Calculations on maslovite (BiPtTe) with r²SCAN yield a mean atomic volume of 25.3 Å³ per atom.
With r2SCAN+rVV10, we obtain for CrAs (chromium arsenide) (No. 62) (ISPIN = 1) a ρ_calc of 7.66 g/cm^3, a crystal binding energy relative to isolated atoms of 3.46 eV atom⁻¹ and a N(EF) of 0.752 per eV per atom. When CrAs (B31 (MnP type), Pnma) is measured, the density is 6.81 g/cm³.
Calculations on CaNiAl4 intermetallic (No. 51) with r²SCAN yield a mean atomic volume of 17.4 Å³ per atom.
With r²SCAN, we obtain for Hf5Zr3N2 (hafnium zirconium nitride) (No. 72) an E_form of -0.73 eV atom⁻¹.
With learned potential, on a structure that it relaxed and DFT didn't, we obtain for the (0001) surface of BiNi4O8 (R-3m) (slab: large) a H adsorption energy from a machine-learned potential (geometry optimized with that potential, not DFT) of -1.56 eV, an O adsorption energy from a machine-learned potential (geometry optimized with that potential, not DFT) of 3.21 eV and a ΔΔE_ads(H − O) with both relaxation and energies from a machine-learning interatomic potential and no DFT relaxation of -4.77 eV.
With QSGW with the vertex, we obtain for InGaSeS (No. 164) a vertex-corrected QSGW band gap of 2.20 eV and a minimum vertical gap Eg,dir at the vertex-corrected QSGW level of 2.20 eV.
Calculations on GdCl3 (gadolinium chloride) (No. 12) with r2SCAN+rVV10 yield a largest atomic magnetic moment of 6.95 μB, a μ_0M_s of 0.00 T and an energy gain of the FM state over the most stable alternative spin configuration of -2 meV per magnetic atom. Experiment gives GdCl3 (P63/m) a saturation magnetisation of 0.845 T (maximum (low-temperature limit) value).
Calculations on double perovskite Ba2MgWO6 with DD-r2SCANH with spin-orbit coupling yield a theoretical E_gap of 5.23 eV.
Calculations on Sb4O(NO3)(PO4)3 (No. 8) with vdW-DF-cx yield a mean atomic volume of 13.8 Å³ per atom.
Calculations on the (103) face of Cd3BeSe4 (cadmium beryllium selenide) (No. 121) with r²SCAN yield an E_surf of 0.54 J m⁻².
Calculations on Li_{i} in α-PbO2-type MgF2 with the study of a defect (r2SCAN, against HSE06's band edges) yield a defect formation energy (DFE) with EF at the center of the band gap, under defect-favoring growth conditions of -1.68 eV and an energy to form the interstitial from its elemental reservoir at a mid-gap Fermi level of -2.28 eV.
With r²SCAN, we obtain for the (101) face of NdCo9Ga4 intermetallic (No. 140) an E_surf of 1.89 J m⁻².